With r2SCAN+rVV10, we obtain for HfCl4 adsorbed on a full inhibitor layer of pentanenitrile (bound by BuCN → C5H8N* + ½ H2; 2.5 per nm²) on clean Ru(0001) (lateral cell area: 1.57 nm²) (remark: the inhibitors move aside, over an unknown barrier) a d_min(Cl_molecule–Ru_surface) of 2.47 Å, a minimum Hf(molecule)–N(inhibitor) distance of 2.16 Å, a Δz of the precursor's Hf from the undisturbed layer's top heavy atom, positive above it of 0.2 Å and a total Bader charge of the adsorbed molecule of -0.05 e.